Computed values

Calculations on Bi2GeTe4 (R-3m, #166) with HSE06+D3 yield a total magnetic moment per atom of 0.00 μB/atom. Calculations on SnSe3 (P21/m, #11) with optB86b-vdW yield a total magnetic moment per atom of 0.00 μB/atom. Calculations on alpha-As4S4 with r²SCAN+rVV10 yield a total magnetic moment per atom of 0.00 μB/atom. Calculations on K2Cd(CO3)2 (R-3m, #166) with DFT (r2SCAN) yield a total magnetic moment per atom of 0.00 μB/atom. With DFT (r2SCAN), we obtain for NiIrSi (F-43m) a total magnetic moment per atom of 0.00 μB/atom. Calculations on La3PbC (Pm-3m, #221) with r²SCAN+rVV10 yield a total magnetic moment per atom of 0.00 μB/atom. Calculations on Ba2MnTiO5 (Ima2, #46) with r²SCANh yield a total magnetic moment per atom of 0.00 μB/atom. With DFT (r2SCAN), we obtain for Sr3AlO4F (I4/mcm, #140) a total magnetic moment per atom of 0.00 μB/atom. With DFT (r2SCAN), we obtain for SrAl(BO3)F2 (P-62c, #190) a total magnetic moment per atom of 0.00 μB/atom. With r²SCAN+D4, we obtain for alpha-LiNH2 (I-4, #82) a total magnetic moment per atom of 0.00 μB/atom. Calculations on Cr4SnS8 (F-43m, #216) with r²SCAN+U (remark: the magnetic order is undecided) yield a total magnetic moment per atom of 0.92 μB/atom. Calculations on Ba6Bi3O (Cmc21, #36) with r²SCAN+rVV10 (remark: the magnetic order is undecided) yield a total magnetic moment per atom of 0.08 μB/atom. With DFT (r2SCAN), we obtain for Ba2Ru3O8 (C2/m, #12) a total magnetic moment per atom of 0.00 μB/atom. Calculations on Mg4W2O9 (C2/c) with r²SCAN+U (remark: the magnetic order is undecided) yield a total magnetic moment per atom of 0.13 μB/atom. Calculations on Sr3ZnON2 (P4/mmm, #123) with DFT (r2SCAN) yield a total magnetic moment per atom of 0.00 μB/atom. With HSEsol, we obtain for Ag2SnTe2S (Cc) a total magnetic moment per atom of 0.00 μB/atom. With r²SCAN+rVV10, we obtain for NaY2Te3 (Immm, #71) a total magnetic moment per atom of 0.00 μB/atom. With r²SCAN+rVV10, we obtain for Th2Hg (I4/mcm, #140) a total magnetic moment per atom of 0.00 μB/atom. With DFT (PBEsol), we obtain for Sc5Bi2 (Pnma, #62) (remark: the magnetic order is undecided) a total magnetic moment per atom of 0.00 μB/atom. Calculations on Cr5Se6S2 (P-3m1, #164) with DFT (r2SCAN) yield a total magnetic moment per atom of 0.62 μB/atom. With r²SCAN+rVV10, we obtain for Y3BeGe2 (Pnma, #62) (remark: the magnetic order is undecided) a total magnetic moment per atom of 0.17 μB/atom. With r²SCAN+rVV10, we obtain for BiSc4Te3 (Cmmm, #65) a total magnetic moment per atom of 0.00 μB/atom. With DFT (r2SCAN), we obtain for Ta3GaN (Pm-3m, #221) a total magnetic moment per atom of 0.09 μB/atom. With DFT (r2SCAN), we obtain for Ti3SiO (Cmcm, #63) a total magnetic moment per atom of 0.00 μB/atom.